Calculated properties

Task: estimate the r2SCAN meta-GGA result for TaMnSi₂ [Cmmm, No. 65].
Answer: crystal density 9.09 g cm⁻³, energy above the convex hull of competing phases 16 meV atom⁻¹, atomisation energy per atom 5.59 eV/atom and density of states at the Fermi level 0.42 per eV per atom

Task: estimate the r2SCAN meta-GGA result for Ba₂AlIO₆ [Fm3̄m, No. 225].
Answer: bulk modulus B0 151 GPa